According to HSE06, HfZrAl [C2/m] (2/2 superlattice) has a computed bandgap of 0.0 eV. According to r2SCAN+rVV10, Zr2InAl [Cmmm] has a density of electronic states g(E) within roughly 0.4 eV on either side of the Fermi level of 0.643 states/eV per atom.